Computed values

DD-PBE0 on HSE06 geometries gives the zirconium–fluorine complex (Zr$_{In}$–F$_{i}$) in bixbyite diindium trioxide in Ia$\bar{3}$, cubic (charge +1, spin 1/2, on the In site with 6 O at a mean 2.19 Å, about C1 symmetry, nucleus: In with 6 O at 2.11 to 2.24 Å, 4.62 Å from the atom with the most spin) (remark: a lower, rearranged state exists; the isotropic part lacks core polarization) an A$_{iso}$(¹¹⁵In) of -27.0 MHz and an anisotropic ¹¹⁵In hyperfine interaction constant b (A∥ = a + 2b) of 1.37 MHz.